With r²SCAN, we obtain for the Si-rich antiphase boundary on (0 0 1) with displacement vector 1/3[0 0 1] in C11b WSi2 (remark: not checked against measurements) an antiphase boundary energy (at the chemical potential of elemental Si) of 3.811 J/m².